First-principles data

- MgCd₃S₂Se₂ (space group R3m): r²SCAN+D3(BJ)-ATM electron effective mass 0.15 electron masses
- InSb₂O₄Br (space group P4/mmm), I_Br center, 1/4 substitution: HSE06 hybrid DFT (remark: doubtful: it includes the strain energy of another functional's geometry) substitution energy 0.69 eV